[LDA] CaOF in C2/m, No. 12: ΔEf = -3.29 eV atom⁻¹
[MS-B86bl] spinel zinc gallate in Fd-3m, No. 227 (remark: doubtful: it includes the strain energy of another functional's geometry): ΔEf = -1.65 eV atom⁻¹